Simulation summary

crystal; space group; system; functional; remark; result
AlN; -; Ge-on-Al substitution adjacent to a Mg-on-Al substitution, spin-1/2 center with charge -1 and roughly C1 symmetry; DFT-HSE06; this charge is never the stable one; "spin population summed over all Al atoms 0.18 electrons; spin population summed over all Ge atoms 0.28 electrons; spin population summed over all Mg atoms 0.00 electrons; spin population summed over all N atoms 0.54 electrons"
alpha-Al2O3; R-3c; Mg on Al's site next to interstitial Cu, charge +1, spin 1/2, about C1 symmetry; r2SCAN on HSE06 geometries; -; "spin population summed over all Al atoms 0.00 electrons; spin population summed over all Cu atoms 0.63 electrons; spin population summed over all Mg atoms 0.00 electrons; spin population summed over all O atoms 0.37 electrons"